Calculated properties

ωB97X-D3(BJ) predicts that the homogeneous gas reaction SnCl4 + SiF2 → Sn(SiClF2)Cl3 (bond insertion) has a Hirshfeld charge on the Sn in the product of 0.45 e and a Hirshfeld charge on the Si in the product of 0.43 e.